Calculated properties

| Formula | System | Theory | Remark | Relative Gibbs energy of TS3 (Si-O scission, 25 °C, separated reactants = 0) [kJ/mol] | Gibbs free energy change from the separated reactants to the product complex at 25 °C [kJ/mol] |
|---|---|---|---|---|---|
| Si–O scission in Si(OH)F₂-OH by HF₂⁻(aq) | 3 additional explicit water molecules, 1 M etchant, associative mechanism | r²SCAN-D4/SMD//B3LYP-D4 | this method missed its lab check | 14.6 | -25.6 |